Calculated properties

PBEsol0 run on HfAuAl [F-43m, cubic] finished: calculated smallest direct gap = 1.765 eV
GFN1-xTB (tight binding) run on SnSi6C7 [I-4m2, tetragonal] finished: calculated smallest direct gap = 2.056 eV
GW (G0W0@r2SCAN) run on LiAlS2 [I-42d, tetragonal] finished: calculated smallest direct gap = 5.390 eV
DFT-LDA run on CaAg2S2 [P-3m1, trigonal] finished: calculated smallest direct gap = 0.734 eV
HSE run on HfZr2Co3Zn3In3 [Imm2, orthorhombic], +1% biaxial strain in the (001) plane (remark: doubtful: the gap is so narrow that the bands may be crossed or inverted) finished: calculated smallest direct gap = 0.376 eV
GGA-PBEsol run on Mg3BN3 [P4/mmm, tetragonal], -2.4% uniaxial strain along [110] finished: calculated smallest direct gap = 0.325 eV
HSE run on Cs2Mg2AsSb [P4mm] finished: calculated smallest direct gap = 1.616 eV
HSE run on GaGeTe [C2/m], +2.25% uniaxial strain along [100], other dimensions held finished: calculated smallest direct gap = 0.627 eV